When ordered Mg0.25Cd0.75S0.75Se0.25 (P3m1, #156) (P = 1 GPa) is calculated with SG4, the lowest ω_opt(Γ) (< 0 if imaginary) is 30.69 cm⁻¹.